Computed values

formula  symmetry  system  method  remark  result
CaRu2BPb2  P4/mmm  -  HSEsol  -  density of states within about 0.2 eV of the Fermi level 0.203 states/eV per atom
Al3As2Sb  Immm  -  SCAN+rVV10  -  density of states within about 0.2 eV of the Fermi level 0.305 states/eV per atom
intermetallic HfFe2Al  Fm-3m, cubic  +2% [110] uniaxial strain, lateral dimensions fixed  r²SCAN  -  density of states within about 0.2 eV of the Fermi level 1.175 states/eV per atom; mean Fermi velocity 2.523 10⁵ m/s; spin polarisation near the Fermi level -57.06 %; largest spin moment on one atom 2.088 μB; energy relative to the unstrained cell 20.74 meV/atom; uniaxial stress, positive in tension -5.288 GPa
intermetallic Ti2AuAl  I4/mmm, tetragonal  -  r²SCAN+SOC  -  density of states within about 0.2 eV of the Fermi level 1.185 states/eV per atom
intermetallic PdCu  R-3m, rhombohedral  at a pressure of 3 GPa  r²SCAN  -  density of states within about 0.2 eV of the Fermi level 0.437 states/eV per atom; mean Fermi velocity 6.682 10⁵ m/s
intermetallic CaRh3Sn2  P6/mmm, hexagonal  using the CaRh3Ge2 cell parameters  GGA-PBEsol  doubtful  density of states within about 0.2 eV of the Fermi level 0.259 states/eV per atom
intermetallic Ti2W2Cu3  P3m1, trigonal  -  HSE  -  density of states within about 0.2 eV of the Fermi level 0.538 states/eV per atom
intermetallic Fe3Ir  P4/mmm, tetragonal  +1.2% biaxial strain parallel to (001)  LDA  -  density of states within about 0.2 eV of the Fermi level 0.940 states/eV per atom; mean Fermi velocity 2.962 10⁵ m/s; spin polarisation near the Fermi level -3.67 %; largest spin moment on one atom 2.576 μB
scandium zirconium nitride Sc4ZrN5  I4/m, tetragonal  using the Y4ZrN5 cell parameters  r²SCAN  -  density of states within about 0.2 eV of the Fermi level 0.181 states/eV per atom; shear modulus (Hill average) 86.27 GPa; Young's modulus (Hill average) 192.1 GPa; elastic constant C11 169.9 GPa; elastic constant C12 18.44 GPa; elastic constant C13 56.88 GPa
calcium iridium nickel phosphide Ca2IrNi3P4  P-4m2, tetragonal  -  r²SCAN  -  density of states within about 0.2 eV of the Fermi level 0.550 states/eV per atom
hafnium nitride Hf4N  Cmce, orthorhombic  at a pressure of 5 GPa  GGA-PBEsol  -  density of states within about 0.2 eV of the Fermi level 0.619 states/eV per atom
rhodium cobalt carbide RhCo3C  Pm-3m, cubic  using the RhCo3N cell parameters  SCAN+rVV10  -  density of states within about 0.2 eV of the Fermi level 0.769 states/eV per atom; spin polarisation near the Fermi level -64.65 %; largest spin moment on one atom 1.816 μB